Within r²SCAN, monoclinic Hg₃Pb₃S₂Se₄ (Cm, #8) is found to have a density of 6.977 g/cm³, a mean distance to the nearest neighbour of 2.692 Å, a lattice constant a of 16.01 Å, a lattice constant b of 4.373 Å, a lattice constant c of 10.92 Å and a β of the conventional cell of 92.75 °. Within r²SCAN, rhombohedral Al₅As₄Sb (R3̄m, #166) is found to have a density of 4.789 g/cm³, a mean distance to the nearest neighbour of 2.617 Å, a lattice constant a of 3.747 Å, a lattice constant c of 47.60 Å and a mean distance from the Al site to its 6 nearest neighbours of 2.688 Å. Within r²SCAN+rVV10, monoclinic CrZrSe₄ (P2/m, #10) is found to have a density of 5.561 g/cm³, a mean distance to the nearest neighbour of 2.560 Å, a lattice constant a of 5.978 Å, a lattice constant b of 3.682 Å, a lattice constant c of 6.228 Å and a β of the conventional cell of 90.14 °. monoclinic BiIn₂LuTe₄ (P2/m, #10) was studied in r²SCAN, where its density equals 6.909 g/cm³, its mean distance to the nearest neighbour equals 3.153 Å, its lattice constant a equals 7.768 Å, its lattice constant b equals 4.441 Å, its lattice constant c equals 8.235 Å and its β of the conventional cell equals 108.0 °. Within PBEsol, rhombohedral Sn₆BiPt (R3̄, #148) is found to have a density of 8.711 g/cm³, a mean distance to the nearest neighbour of 2.733 Å, a lattice constant a of 6.925 Å, a lattice constant c of 15.37 Å and a mean distance from the Bi site to its 6 nearest neighbours of 3.111 Å. tetragonal lead orthogermanate (Pb₂GeO₄) (I4/mmm, #139) was studied in HSE06, where its density equals 9.597 g/cm³, its mean distance to the nearest neighbour equals 2.111 Å, its lattice constant a equals 3.853 Å, its lattice constant c equals 12.85 Å and its mean distance from the Pb site to its 9 nearest neighbours equals 2.699 Å. Mo7RhNi2 (P3m1) was studied in PBEsol, where its density equals 10.35 g/cm³, its mean distance to the nearest neighbour equals 2.657 Å, its lattice constant a equals 2.712 Å, its lattice constant c equals 22.47 Å and its mean distance from the Mo site to its 12 nearest neighbours equals 2.747 Å. BaRuN3 (Cmcm) was studied in r²SCAN, where its density equals 5.818 g/cm³, its mean distance to the nearest neighbour equals 1.802 Å, its lattice constant a equals 4.157 Å, its lattice constant b equals 13.23 Å, its lattice constant c equals 5.821 Å and its mean distance from the Ba site to its 2 nearest neighbours equals 2.805 Å. Within PBEsol, orthorhombic ZnMgCo₄Hf₂ (Amm2, #38) is found to have a density of 10.52 g/cm³, a mean distance to the nearest neighbour of 2.545 Å, a lattice constant a of 4.272 Å, a lattice constant b of 5.926 Å, a lattice constant c of 8.515 Å and a mean distance from the Hf site to its 14 nearest neighbours of 2.780 Å. W2TiS5Te (Cm) was studied in HSE06+D3, where its density equals 6.546 g/cm³, its mean distance to the nearest neighbour equals 2.415 Å, its lattice constant a equals 16.06 Å, its lattice constant b equals 3.247 Å, its lattice constant c equals 7.468 Å and its β of the conventional cell equals 113.6 °. Within rev-vdW-DF2, monoclinic Bi₆S₄Se₂Te₃ (Cm, #8) is found to have a density of 7.150 g/cm³, a mean distance to the nearest neighbour of 2.898 Å, a lattice constant a of 21.76 Å, a lattice constant b of 4.185 Å, a lattice constant c of 10.13 Å and a β of the conventional cell of 104.6 °. Within r²SCAN, tetragonal Mg₄SrGe₃ (P4/mmm, #123) is found to have a density of 3.701 g/cm³, a mean distance to the nearest neighbour of 2.781 Å, a lattice constant a of 4.538 Å, a lattice constant c of 8.776 Å and a mean distance from the Mg site to its 4 nearest neighbours of 2.751 Å.